| Compound | Case | Functional | Remark | Zn 2p3/2 chemical shift referenced to the substrate's own Zn 2p3/2 line [eV] | Zn 2p3/2 CLS in the initial-state approximation, relative to the substrate peak [eV] | Final-state (screening) contribution to the Zn 2p3/2 binding energy shift from the substrate line [eV] |
|---|---|---|---|---|---|---|
| pristine wurtzite ZnO(10-10) | surface Zn atom (bonded to 3 O, and to C of the adsorbate; 0.3 Å above the adsorbate-free surface's top heavy atom; one of 2 alike) beside the adsorbed product of the step AlMe2* → AlMe* + Me* (earlier: AlMe3 monomer dissociates at its bond to Me), at a coverage of 0.75/nm² | r2SCAN ΔSCF on r2SCAN+rVV10 geometries | its lab check passed, but had no case like this; the product may have lower forms | 0.02 | 0.10 | -0.08 |